## NiAs-type titanium monosulfide
PBEsol results
remark: without LO-TO splitting
maximum zone-center phonon frequency (no LO-TO splitting): 362 1/cm

## Na$_{2}$PbBr$_{4}$ (sodium lead bromide) (#65)
MS1 results
remark: doubtful
harmonic average of the effective mass of holes over crystal directions: 1.497 m_e

## GaSc4InN6 (P3m1)
PBEsol results
stiffness matrix element C13: 99.74 GPa
stiffness matrix element C33: 419.6 GPa
stiffness matrix element C44: 120.1 GPa
VRH Poisson's ratio: 0.237
polycrystalline P-wave velocity: 8.302 km/s
S-wave velocity of the polycrystalline material: 4.875 km/s

## intermetallic Mg$_{5}$Y (#65), strained +3.6% in shear between [001] and [100]
MEAM (force field) results
energy difference ΔE with respect to the unstrained lattice: 2.433 meV atom⁻¹
tangential stress: 0.898 GPa